Simulation summary

[r²SCAN] HfSiC2 (space group P-4m2, tetragonal), B replacing C (B_C), 1 in 16: net spin moment of the cell = 0.967 μB, largest spin moment on one atom = 0.303 μB